{"formula": "[Co(C6H4O7)(H2O)3]⁻ anion in water", "case": "octahedral, singlet, ligand bound by 1 alcohol O and 2 carboxyl O; ligand, in any protonation state: citrate", "xc": "ωB97M-V/SMD//B3LYP-D4 with no outer waters", "intrinsic atomic orbital charge on Co [e]": 1.43, "intrinsic atomic orbital charge on the citrate ligand [e]": -2.85, "mean intrinsic atomic orbital charge per water ligand [e]": 0.14, "intrinsic atomic orbital charge on the most positive H [e]": 0.444}